Sr3CoO5 in I4/mcm, No. 140 by r²SCAN+U => field gradient Vzz (Co) -2.00 ×10²¹ V/m², field gradient's asymmetry (Co) 0.00, quadrupole coupling size (Co) 20.3 MHz, highest NQR line (Co) 4.34 MHz
Ag5Bi2O6 in P-31m, No. 162 by r2SCAN => shear modulus 12.6 GPa, Young's modulus 36.4 GPa, Poisson ratio 0.44, density 8.47 g/cm³, hydrostatic bulk modulus 99.3 GPa, universal anisotropy index 2.3